DFT-r2SCAN run on WTiO4 (space group I-4m2), N-for-O substitution (next to 2 Ti and 1 W), 5% N-doped (remark: doubtful: the cells may differ in a second way, such as a distortion that only some of them made, so their differences needn't come from the stated change) finished: N(E) within ~0.4 eV of EF = 0.271 states/eV per atom
r2SCAN+D3(BJ) run on VSe2 (vanadium diselenide) (space group P6_3/mmc), two-dimensional crystal, N = 2 layers finished: average nearest-neighbor distance = 2.489 angstrom, vertical distance between the top and bottom atoms = 9.360 angstrom, average interlayer spacing = 6.235 angstrom
DFT-r2SCAN run on FePt12In3 (space group P4/mmm), neutral Pt vacancy (site 3 of 5), 32-atom cell finished: N(E) within ~0.4 eV of EF = 0.638 states/eV per atom, spin polarization ratio near the Fermi energy = 2.81 %, total spin moment per cell = 9.83 μB, maximum site-projected spin moment = 3.619 μB
N12 run on Mg6STe5 (space group C2/m) (remark: doubtful) finished: directional harmonic mean hole mass ⟨1/mh*⟩⁻¹ = 0.494 m0
mBEEF run on ordered Cs1.5KLi0.5Bi (space group R-3m) finished: calculated VBM–CBM gap = 0.94 eV
SevenNet-l3i5 (machine-learned potential) run on Au2Cu3InSn6 (space group P-3m1), neutral missing Sn atom (site 2 of 3), 36-atom supercell, referenced to the pure elements finished: formation energy = 0.95 eV
DFT-HSE06 run on CsMgInAs2 (space group C2/m), (0 1 0)-oriented surface, 4.4 Å slab finished: electron affinity (EA) = 2.48 eV
r2SCAN+D3(BJ)-ATM run on Sc4IrCu2Zn (space group R-3m), (10-10)-oriented surface, 5.3 Å slab finished: electron work function = 3.42 eV
DFT-r2SCAN run on Fr2AgSbCl6 (space group Fm-3m), neutral O interstitial, 30-atom cell (remark: doubtful) finished: maximum site-projected spin moment = 1.661 μB
r2SCANh run on Cs2Co3S4 (space group C2/m), Rb-for-Cs substitution, 1-in-8 replacement finished: calculated largest gap near EF = 1.655 eV, calculated gap between the highest occupied and lowest unoccupied levels = 1.655 eV, total spin moment per cell = 36 μB, maximum site-projected spin moment = 2.579 μB
DFT-r2SCAN run on Mn3Ge (space group P6_3/mmc) (remark: doubtful) finished: cell volume per atom = 14.1 Å^3/atom
DFT-PBEsol run on Mg4Zn3NiO8 (space group P3m1) finished: N(E) within ~0.4 eV of EF = 0.218 states/eV per atom, spin polarization ratio near the Fermi energy = -98.93 %, maximum site-projected spin moment = 1.488 μB
rVV10 run on TiMo3S4Se2Te2 (space group Cm) finished: N(E) within ~0.4 eV of EF = 0.509 states/eV per atom
DFT-PBEsol run on Nb2Si (space group I4/mcm), (1 0 0)-oriented surface, 6.1 Å slab finished: electron work function = 3.82 eV
MACE-MPA-0 (machine-learned potential) run on ordered Sn0.5GeSi0.5C (space group P1) (remark: doubtful: it relaxed to a cell whose proportions differ from the given one's by over 8%) finished: transverse elastic wave velocity in the polycrystal = 2.344 km s⁻¹, Debye temperature from elastic constants = 307.8 K
DFT-r2SCAN run on Th2NSbO (space group I-4m2), (1 0 0)-oriented surface, 8.0 Å slab (remark: doubtful: it includes the strain energy of another functional's geometry) finished: specific surface energy = 1.45 J/m2